| formula | symmetry | system | method | remark | result |
|---|---|---|---|---|---|
| Rb2LiVBr6 | P-3m1 | - | r2SCAN meta-GGA | - | lattice constant a 7.419 Å; unit-cell edge length c 6.363 Å |
| MoOI2Cl2 | P1 | - | rev-vdW-DF2 | - | volume 26 Å3/atom |
| Ta4BaO6 | P4/mmm | substitutional Sr on the Ba site, 1/4 substitution | MACE-MPA-0 (machine-learned potential) | - | substitutional energy -0.1 eV |
| NbRu2Fe | P4/mmm | (110) surface, 6.6 Å film | r2SCAN meta-GGA | doubtful | specific surface energy 2.5 J m⁻² |
| Zr3SSe3Te2 | P3m1 | Sb substituting for Te (site 1 of 2), 1 in 8 | MACE-MPA-0 (machine-learned potential) | doubtful: it includes the strain energy of another functional's geometry | substitutional energy 1.2 eV |
| A15 V3Sn | Pm-3n | Mo substituting for V, 1 in 24 | vdW-DF-cx | - | N(E) within ~0.4 eV of E_F 1.320 states/eV per atom |
| Ag2Au3 | P4/m | (110) slab, 13.5-Å-thick slab | GGA-PBEsol | - | N(E) within ~0.2 eV of E_F 0.309 states/eV per atom |
| Pt5W | Cmmm | neutral Pt vacancy (site 1 of 3), supercell size: 36 atoms, chemical potential limit: Pt-rich | r2SCAN meta-GGA | - | energy of formation 0.7 eV |